Calculated properties

[r2SCAN+rVV10] isolated slab with 2 metal-atom layers built from bulk P21/c Hf0.5Zr0.5O2 in the (001) orientation, alternating planes of hafnium and zirconium, uptake of 2 H2O per 27 Å² cell on each face (remark: not checked against measurements): surface stress f along the 5.11 Å cell axis (f > 0 for tension) = 0.21 N/m, in-plane surface stress normal to the 5.11 Å lattice vector (positive = tensile) = 1.26 N/m, absolute off-diagonal component of the surface stress tensor, with one axis along the 5.11 Å cell edge = 0.49 N/m